DFT results

Within PBE, NiAuSn<sub>8</sub> (space group C222, no. 21) (+2% biaxial strain parallel to (001)) is found to have a density of electronic states g(E) within roughly 0.2 eV on either side of the Fermi level of 0.485 states/eV per atom and a mean in-plane normal stress in the tension-positive convention of 1.661 GPa.